compound & space group & case & theory & CH$_{3}$ adsorption energy (RPBE) [eV] & E$_{ad}$ of C using RPBE [eV] & RPBE ΔΔE_ads (C − CH$_{3}$) [eV] \\
\hline
Eu2Ni3Sb4 & P-4m2 & (001) surface & RPBE & 0.82 & 3.21 & 2.39 \\
NpNiBN & P4/nmm & (001) surface & RPBE & 1.21 & 3.60 & 2.39 \\